Calculated properties

Calculations on the V_Al–S_N center in wurtzite AlN (charge -1, spin 1/2, about C1 symmetry, nucleus: Al with 4 N at 1.87 to 1.89 Å, 1.89 Å from the atom with the most spin) with DD-PBE0 on HSE06 geometries yield an aluminum-27 nuclear quadrupole coupling eQV_zz/h of 4.56 MHz and a ∫(ρ↑ − ρ↓) dV over the atom's Voronoi cell of 0.003 electrons.
Calculations on the Ge_Al–C_Al center in alpha-Al₂O₃ in R3̄c, No. 167 (charge +1, spin 1/2, about C3 symmetry, nucleus: Al with 6 O at 1.79 to 2.16 Å, 3.14 Å from the atom with the most spin, mean of 3 alike) with DD-PBE0 on HSE06 geometries yield an aluminum-27 nuclear quadrupole coupling eQV_zz/h of 6.90 MHz and a ∫(ρ↑ − ρ↓) dV over the atom's Voronoi cell of 0.007 electrons.